- gas-phase reaction HCl + Si(OH)3(Si(OH)3) → SiH(OH)3 + SiCl(OH)3, second reactant: a molecular model of an oxygen vacancy, which is an Si-Si bond; surface modeled: silica: ωB97X-D3(BJ) newly formed H–Si bond distance in product 1 1.48 Å, MBO of the newly formed H–Si bond in product 1 0.96, Si-Cl bond length in the second product (bond formed by the reaction) 2.06 Å, Mayer bond order (MBO) of the newly formed Si–Cl bond in the second product 1.13, net charge on Si in the second product from Hirshfeld population analysis 0.52 e
- the gas-phase reaction HF + Si(OH)3(Si(OH)3) → SiH(OH)3 + SiF(OH)3, second reactant: a molecular model of an oxygen vacancy, which is an Si-Si bond; surface modeled: silica: ωB97X-D3(BJ) newly formed H–Si bond distance in product 1 1.48 Å, MBO of the newly formed H–Si bond in product 1 0.96, Si-F bond length in the second product (bond formed by the reaction) 1.59 Å, Mayer bond order (MBO) of the newly formed Si–F bond in the second product 1.14, net charge on Si in the second product from Hirshfeld population analysis 0.59 e
- the gas-phase reaction Ru(chd)(CO)2 + SiH(OSiH3)3 → RuH(Si(OSiH3)3)(chd)(CO)2, second reactant: a molecular model of a hydride; surface modeled: silica; chd: 1,3-cyclohexadiene: ωB97X-D3(BJ) (remark: the bond is only partly broken in the product) H···Si separation in the product after cleavage of this bond 1.89 Å, H–Si Mayer bond order in the product (broken bond) 0.33, new Ru–H bond length in the product 1.64 Å, Mayer bond index for the Ru-H bond formed in the product 0.57, new Ru–Si bond length in the product 2.36 Å, Mayer bond index for the Ru-Si bond formed in the product 0.73
- addition OsO₄(g) + SiH₄(g) → OsO₂(SiH₃O)(OH)(g): ωB97X-D3(BJ) H···Si separation in the product after cleavage of this bond 3.69 Å, H–Si Mayer bond order in the product (broken bond) 0.00, new H–O bond length in the product 0.98 Å, Mayer bond index for the H-O bond formed in the product 0.94, new Si–O bond length in the product 1.67 Å, Mayer bond index for the Si-O bond formed in the product 1.04